[PBEsol on rescaled r2SCAN geometries] trigonal Al₃Ni₂ (P-3m1, trigonal), C hopping between interstitial positions (remark: not checked against measurements): classical energy barrier to three-dimensional migration (no ZPE) = 0.83 eV, 3D diffusion barrier with r2SCAN zero-point correction = 0.80 eV
[PBEsol on rescaled r2SCAN geometries] cubic ScAl₃ (Pm-3m, cubic), O hopping between interstitial positions (remark: not checked against measurements): classical energy barrier to three-dimensional migration (no ZPE) = 0.43 eV, 3D diffusion barrier with r2SCAN zero-point correction = 0.40 eV
[RPBE on rescaled r2SCAN geometries] cubic ZrC (Fm-3m, cubic), H hopping between interstitial positions (remark: not checked against measurements): classical energy barrier to three-dimensional migration (no ZPE) = 0.64 eV, 3D diffusion barrier with r2SCAN zero-point correction = 0.48 eV
[r²SCAN] cubic AlSc (Pm-3m, cubic), H hopping between interstitial positions (remark: not checked against measurements): classical energy barrier to three-dimensional migration (no ZPE) = 0.27 eV, zero-point-corrected energy barrier to three-dimensional migration = 0.30 eV
[r²SCAN] cubic AlOs (Pm-3m, cubic), F hopping between interstitial positions (remark: not checked against measurements): classical energy barrier to three-dimensional migration (no ZPE) = 0.44 eV, zero-point-corrected energy barrier to three-dimensional migration = 0.43 eV
[PBEsol on rescaled r2SCAN geometries] orthorhombic Ni₂Si (Pnma, orthorhombic), H hopping between interstitial positions (remark: not checked against measurements; reaching this path from the most stable site may cost more): classical energy barrier to three-dimensional migration (no ZPE) = 0.53 eV, 3D diffusion barrier with r2SCAN zero-point correction = 0.57 eV
[RPBE on rescaled r2SCAN geometries] hexagonal Ru (P6₃/mmc, hexagonal), N hopping between interstitial positions (remark: the same calculation in r2SCAN missed its lab check on diffusivities): classical energy barrier to three-dimensional migration (no ZPE) = 1.11 eV, 3D diffusion barrier with r2SCAN zero-point correction = 1.11 eV
[r2SCAN+rVV10 on rescaled r2SCAN geometries] tetragonal Al₃Ti (I4/mmm, tetragonal), H hopping between interstitial positions (remark: not checked against measurements): classical energy barrier to three-dimensional migration (no ZPE) = 0.99 eV, 3D diffusion barrier with r2SCAN zero-point correction = 0.97 eV
[PBEsol on rescaled r2SCAN geometries] TiSi (Pnma), H migration by the interstitial mechanism (remark: not checked against measurements): classical energy barrier to three-dimensional migration (no ZPE) = 0.87 eV, 3D diffusion barrier with r2SCAN zero-point correction = 0.89 eV
[RPBE on rescaled r2SCAN geometries] orthorhombic ZrSi₂ (Cmcm, orthorhombic), H hopping between interstitial positions (remark: not checked against measurements): classical energy barrier to three-dimensional migration (no ZPE) = 0.58 eV, 3D diffusion barrier with r2SCAN zero-point correction = 0.56 eV
[PBEsol on rescaled r2SCAN geometries] cubic TiN (Fm-3m, cubic), I hopping between interstitial positions, at rest I takes a site of N and pushes that atom out (remark: not checked against measurements; the small cell strains the interstitial, raising its energy; the small cell strains the saddle, raising its energy; a lower path may have been missed): classical energy barrier to three-dimensional migration (no ZPE) = 3.99 eV, 3D diffusion barrier with r2SCAN zero-point correction = 3.98 eV
[RPBE on rescaled r2SCAN geometries] IrAl (Pm-3m), P migration by the interstitial mechanism (remark: not checked against measurements; the real crystal is probably full of vacancies, unlike this ideal one; the small cell strains the interstitial, raising its energy; the small cell strains the saddle, raising its energy): classical energy barrier to three-dimensional migration (no ZPE) = 0.60 eV, 3D diffusion barrier with r2SCAN zero-point correction = 0.58 eV